DFT results

amorphous multicomponent oxide with In, Ga and Zn cations in a mole ratio of 10:1:1, O atom (bonded to 3 In and 1 Zn; 2.46 Å from the defect) at an O vacancy (charge +2; the missing O was bonded to 3 In and 1 Zn; nearest metals In at 2.0 Å, Zn at 2.2 Å, In at 2.2 Å, In at 2.9 Å and Zn at 3.1 Å) by HSE06 on r2SCAN geometries (remark: such values missed their lab check; a learned potential made the glass; includes a lasting rearrangement of the glass) => ¹⁷O quadrupole coupling C_Q (eQV_zz/h) 3.63 MHz
wurtzite GaN in P63mc, Ca on Ga's site next to Mg on Ga's site, charge -1, spin 1/2, about Cs symmetry, nucleus: Mg with 4 N at 2.01 to 2.09 Å, part of the defect, 2.09 Å from the atom with the most spin by DD-PBE0 on HSE06 geometries (remark: the isotropic part lacks core polarization) => A_iso(²⁵Mg) 3.50 MHz, b(²⁵Mg) = (A∥ − a)/2 -0.35 MHz
second transition state in the aqueous cleavage of the Ge-O bond of Ge(OH)3-OH by HF with H3O⁺, 3 further explicit waters, etchant at 1 mol/L, its parts already together, associative path; at this point: Ge-O breaks by ωB97M-V/SMD//B3LYP-D4 => WBI of the Ge–O bond to the leaving group 0.09, IAO charge on the central Ge atom 1.83 e, IAO charge on the leaving O -0.77 e
Si₂H₆* → SiH₃SiH₂* + H* on Si-terminated PtSi(011) (b < a < c) with 6.3 Cl nm⁻² preadsorbed, 1.58 nm² cell by rev-vdW-DF2 => breaking Si-H bond distance at the TS 1.92 angstrom, absolute value of the transition-state imaginary frequency, frozen slab 185 cm^-1, net Bader charge on the adsorbate in the activated complex 0.33 e, change in forward activation energy on including zero-point energy -0.03 eV
reaction Rh(C2H4)2(acac)* → Rh(CH3C(O)CHC(CH2)O)(C2H4)2* + H* on Rh(211) precovered with 7.9 NH per nm², 1.78 nm² cell, acac: acetylacetonate by harmonic transition-state theory on r2SCAN+rVV10//rev-vdW-DF2 (remark: the same calculation in rev-vdW-DF2 missed its lab check on clean surfaces' barriers; the slab's lower magnetic state isn't used; may be too fast, as any rise to the separated fragments isn't counted) => log₁₀ of the forward rate constant k_f (s⁻¹) at 200 °C -1.4, log₁₀ of the forward rate constant k_f (s⁻¹) at 300 °C 0.9, log₁₀ of the forward rate constant k_f (s⁻¹) at 400 °C 2.6, log₁₀ of the reaction probability per gas-surface collision at 300 °C, without blocking by the layer -4.1
bare (110) face of GaAs, O atom (bonded to H and O) of intact adsorbed H2O2, coverage 0.74 per nm² by r2SCAN ΔSCF on r2SCAN+rVV10 geometries (remark: its lab check passed, but had no case like this; at best metastable, as a reacted form is lower; less sure, as electrons probably drifted into a level that the hole pulls down) => O 1s BE (vs. E_vac of the adsorbate-free surface, one-point calibration to experiment) 537.73 eV
Si₂N₂O (amorphous, surface groups per nm²: 1.7 NH₂, 3.4 OH, 3.4 NH), etch step (*O)2Si(OH)2 + H2O(g) → (*O)Si(OH)3 + *OH (H2O breaking the Si-O back bond; once the site has reacted with 1 H2O), at the Si that starts bonded to O at 1.60, O at 1.63, O at 1.63 and O at 1.63 Å, whose 1.60 Å bond breaks, 1.18 nm² cell by HSE06-D3(BJ)//r2SCAN+rVV10 (remark: r2SCAN+rVV10 missed its lab check on barriers; its edge-sharing tetrahedra may be unusually reactive; one patch of a glass that a learned potential made; one site of one small amorphous model; the surface is metastable, as it has a lower form) => intrinsic activation barrier (referenced to the adsorbed reactants) 1.64 eV, E(TS) − E(separated reactants) 0.88 eV, reverse activation energy 1.53 eV
gaseous TeMe(NHtBu), name: (tert-butylamido)(methyl)tellurium by ωB97X-D3(BJ) => Te–C interatomic distance (central atom to ligand) 2.117 angstrom, tellurium–nitrogen distance 2.014 angstrom, C–Te–N angle 94 degrees
α-cristobalite SiO₂(101) surface with 4.9 single silanol groups per nm², O atom (in C2H7O3Si; bonded to 2 O) of the adsorbed product of the step O-SiHMe2* + O3 → O-SiMe2(OOOH)* (earlier: SiH2Me2 binds at O-H and loses H as H2), coverage 0.61 per nm² by r2SCAN on r2SCAN+rVV10 geometries (remark: the product may have lower forms) => ground-state Bader charge of O -0.04 e
Zr adatom on a free-standing 1T-TiS₂ monolayer containing a single top-layer S vacancy by HSE06+rVV10 on r2SCAN+rVV10 geometries (remark: the same calculation in r2SCAN+rVV10 missed its lab check; the atom pulls one of the sheet's from its place; a lower state that displaces an atom of the sheet isn't counted) => binding strength at the deepest site, measured from the isolated atom (positive if bound) 6.32 eV, most favorable site energy, adatom on the perfect sheet as reference -0.15 eV
monoclinic zirconia in P2₁/c, germanium substitutional on zirconium paired with a lanthanum substitutional on zirconium (Ge_Zr–La_Zr), charge 0, spin 1/2, about C1 symmetry, nucleus: La with 7 O at 2.24 to 2.52 Å, part of the defect, 4.46 Å from the atom with the most spin by DD-PBE0 on HSE06 geometries (remark: a lower, rearranged state exists; the isotropic part lacks core polarization) => ¹³⁹La isotropic hyperfine coupling constant 56.6 MHz, b(¹³⁹La) (A∥ = a_iso + 2b) 15.2 MHz
rutile SnO2 in P42/mnm, Ta on Sn's site next to Zn on Sn's site, charge 0, spin 1/2, about Cs symmetry, nucleus: Sn with 6 O at 2.00 to 2.17 Å, 2.17 Å from the atom with the most spin by hybrid DFT (HSE06) (remark: the isotropic part lacks core polarization) => smallest-magnitude ¹¹⁹Sn A-tensor principal component 107 MHz, intermediate-magnitude principal value of the ¹¹⁹Sn hyperfine tensor 113 MHz, largest-magnitude ¹¹⁹Sn A-tensor principal component 129 MHz